compound; symmetry; case; method; remark; result; lab value
MgZnTe2; R3m, #160; -; DFT-PBEsol; -; "C33 75.77 GPa; C44 13.06 GPa"; -
Hf2P2S; P-3m1, #164; -; PET-OMat-S+D3(BJ) (machine-learned potential); -; "C11 62.01 GPa; C12 47.17 GPa; C13 74.66 GPa; C33 167.3 GPa; C44 -14.54 GPa"; -
Li6SiWTe8; P-42m, #111; (001) plane strained biaxially by +0.8%; DFT-PBE; -; volume 37.0 Å3/atom; -
β-silicon nitride; -; -; PBE+D3(BJ); -; calculated bandgap 4.31 eV; Si3N4 (amorphous): band gap 5.0 eV (298 K)
FeCoTe2; Imm2, #44; -; DFT-PBEsol; -; net magnetization 0.38 Bohr magnetons per atom; -
hcp iridium; -; -; PET-MAD-S 1.6 (machine-learned potential); -; wavenumber of the lowest-lying optical phonon at the Brillouin zone centre (negative if imaginary) 100.9 cm^-1; -
Zn2In2O5; P6_3/mmc, #194; (0001) plane strained biaxially by +2%; PBEsol+D3; -; calculated bandgap 0.75 eV; Zn2In2O5 (phase not stated): band gap 2.9 eV (3.6e+20 carriers per cm³)
CaCoNiP2; I-4m2, #119; keeping the CaCoNiAs2 lattice; DFT (r2SCAN); -; electronic density of states near the Fermi level (within about 0.2 eV) 0.780 states/eV per atom; -
In8P7As; R3; -; DFT (r2SCAN); -; "cell length a 10.27 Å; lattice parameter c 12.55 Å; density 5.263 g/cm³; average nearest-neighbor distance 2.537 Å; minimum first-shell coordination distance d_min of As 2.600 Å; maximum first-shell bond length around arsenic 2.680 Å"; -
HfGeSi2O8; I-4m2; -; LDA+U; -; electron band mass 0.38 m_e; -
cubic Cs3AlF6; Fm-3m; +1% uniaxial strain along [110]; PET-MAD-S 1.6 (machine-learned potential); -; "strain-induced change in total energy 0.147 meV per atom; uniaxial stress σ (positive in tension) 0.242 GPa"; -
SrGeO3; R32; at 15 GPa; rigid-ion Morse (force field); -; wavenumber of the lowest-lying optical phonon at the Brillouin zone centre (negative if imaginary) 62.22 cm^-1; -
MnFeNi2; I-4m2, #119; -; DFT-PBEsol; not the ground state; "cell length a 3.473 Å; lattice parameter c 6.806 Å; density 9.229 g/cm³; average nearest-neighbor distance 2.431 Å; minimum first-shell coordination distance d_min of Mn 2.431 Å; maximum first-shell bond length around manganese 2.456 Å"; -
θ-Al2Cu; I4/mcm, #140; (001) plane strained biaxially by +3%; EAM (force field); -; "strain-induced change in total energy 16.40 meV per atom; average in-plane stress (tensile positive) 5.677 GPa"; -
WMo; Cmmm; +1.5% biaxial strain in the (010) plane; EAM (force field); -; wavenumber of the lowest-lying optical phonon at the Brillouin zone centre (negative if imaginary) 140.2 cm^-1; -
nickel monoxide; R-3m, #166; +2% [11-20] uniaxial strain; DFT-PBEsol; doubtful; hole effective mass (harmonic mean over directions) 0.860 m_e; unstrained NiO (rocksalt, Fm-3m): hole mass 6 m_e
WMoTe4; P-6m2; -0.8% uniaxial strain along [1-100]; vdW-DF-cx; -; calculated bandgap 0.68 eV; -
GeBi2Sb2Se7; P3m1, #156; (0001) plane strained biaxially by -0.5%; HSE06@PBE; doubtful: the step to a band edge, which was taken from another method's bands, may not hold here; calculated bandgap 0.35 eV; -
InSc2GaN4; I-4m2, #119; -; DFT-PBE; -; "cell length a 4.569 Å; lattice parameter c 8.842 Å; density 5.946 g/cm³; average nearest-neighbor distance 2.182 Å"; -
MgCoO2; P3m1; -; MACE-MPA-0 (machine-learned potential); "not the ground state; without LO-TO splitting"; highest optical phonon frequency at Γ 523 cm^-1; -
Mo2Ga5; P4/mbm, #127; strained +3.6% in shear between [100] and [001]; optB88-vdW; -; electronic density of states near the Fermi level (within about 0.4 eV) 0.497 states/eV per atom; -
Ga5AlP6; Pm; +1.5% biaxial strain in the (001) plane; DFT-PBEsol; doubtful; electron band mass 0.19 m_e; -
BaCrSb2; I4/mmm; at 1.5 GPa; CHGNet 0.3.0 (machine-learned potential); -; volume 29.2 Å3/atom; -
Rb2CoTe2O6; C2/m, #12; -; PBE+U; -; formation energy -1.64 eV/atom; -